Compound, Symmetry, System, Functional, Remark, Result
GaAgLiBO₄, #82, -, SevenNet-l3i5 (machine-learned potential), without LO-TO splitting, highest Γ-point phonon frequency 832 1/cm
Rh₅CrV₂, #44, -, r2SCAN, doubtful, ΔEf -0.31 eV/atom
BiIrLaO₆, #163, -, MS-B86bl, -, average DOS within approximately ±0.4 eV of the Fermi level 0.384 states/eV per atom; spin polarisation in the vicinity of the Fermi level -41.56 %; highest spin magnetic moment among all atomic sites 0.640 μB
Gd₂BaSe₃, #164, -, r2SCAN, not the ground state, volume 27.9 Å^3/atom
B₆P₅As, #8, sheared by +2.25% between the [001] and [010] axes, r2SCAN, -, calculated minimum direct energy gap 1.580 eV
In₆Ca₂SiGe, #38, -, SCAN, -, average DOS within approximately ±0.2 eV of the Fermi level 0.310 states/eV per atom
Mo₂HfSe₈, #164, -, rVV10, doubtful: the gap is so narrow that the bands may be inverted, me* 0.58 m_0
SnTi₃, #63, sheared by +3.38% between the [100] and [010] axes, PBEsol, -, average DOS within approximately ±0.2 eV of the Fermi level 1.008 states/eV per atom; strain-induced change in total energy 2.353 meV per atom; shear component of the stress tensor 1.194 GPa